{"formula": "usovite-type Ba2CaCuFe2F14", "xc": "r2SCAN+U", "ΔE_hull [meV atom⁻¹]": 0.0, "crystallographic density Dx [g/cm^3]": 4.58}
{"formula": "baryte (BaSO4)", "xc": "DFT (r2SCAN)", "ΔE_hull [meV atom⁻¹]": 0.0, "E_coh [eV/atom]": 5.18, "crystallographic density Dx [g/cm^3]": 4.45, "lab value": "cohesive energy 2929 kJ/mol, or 5.06 eV per atom (298 K, standard enthalpy of atomisation), density 4.43 g/cm³ (barite)"}